Crystal	Space group	System	Method	Result
ZnO	-	S–N complex (S_O–N_O), charge +2, spin 1/2, about C1 symmetry, nucleus: Zn with 2 O at 1.85 to 1.86 Å, 1 N at 2.07 Å and 1 S at 2.38 Å, 2.07 Å from the atom with the most spin	HSE06	⁶⁷Zn electric quadrupole coupling e²qQ/h 55.3 MHz; quadrupole asymmetry parameter 0.86; Voronoi spin population of the atom 0.050 electrons; l = 0 projected spin population in the atom's PAW sphere -0.002 electrons; local p-channel spin population (PAW-sphere projection) 0.015 electrons; integrated d spin density inside the atomic PAW sphere 0.021 electrons
alpha-Al2O3	R-3c	F on O's site next to Zn on Al's site, charge +1, spin 1/2, about C1 symmetry, nucleus: Zn with 4 O at 1.88 to 2.17 Å, part of the defect, 2.4 Å from the atom with the most spin	PBEsol on HSE06 geometries	⁶⁷Zn electric quadrupole coupling e²qQ/h 33.7 MHz; Voronoi spin population of the atom 0.059 electrons